compound & symmetry & system & method & result \\
\hline
Cu$_{2}$FeSnS$_{4}$ & I-42m & recoil-free γ-ray resonance absorption by tin-119 & r2SCAN meta-GGA & Sn Mössbauer shift δ (w.r.t. CaSnO$_{3}$ or SnO$_{2}$) 1.79 mm/s; Mössbauer quadrupole splitting of tin -0.10 mm/s; principal component of the electric field gradient at the tin site 1.19 ×10²¹ V/m²; electric field gradient asymmetry η at the tin nucleus 0.11 \\
FrBaPSe4 & P21/m & - & r2SCAN+rVV10 & formation energy -1.25 eV per atom \\
o-LiMnO$_{2}$ & - & - & r2SCAN+U & hydrostatic pressure coefficient of the energy gap -22.3 meV/GPa; calculated band gap volume deformation potential 2.41 eV; calculated V(∂E$_{g}$^dir/∂V) 2.23 eV; d ln M/d ln V 0.18; B 108 GPa \\
KLiNpSe$_{3}$ & P2$_{1}$/m & - & HSE06 hybrid DFT & calculated direct band gap 2.27 eV \\
Ca$_{8}$CuZn$_{2}$ & Cm & - & r2SCAN meta-GGA & distance between the nearest calcium and zinc atoms 3.02 Å; distance between the nearest calcium and copper atoms 3.04 Å \\
CsAuI6 & P-1 & - & r2SCAN+rVV10 & electron occupation of the 5p subshell per cesium atom 6.0; mean energy of the filled cesium 5p states measured from the valence band edge -7.58 eV; electron occupation of the 5d subshell per gold atom 9.4; mean energy of the filled gold 5d states measured from the valence band edge -4.30 eV; electron occupation of the 5p subshell per iodine atom 5.2; mean energy of the filled iodine 5p states measured from the valence band edge -1.77 eV \\
NpPt$_{5}$Si & P4/mmm & - & r2SCAN meta-GGA & formation energy -0.85 eV per atom \\
Ca$_{2}$InSbO$_{6}$ & C2/m & - & r2SCAN meta-GGA & bulk modulus B 159 GPa \\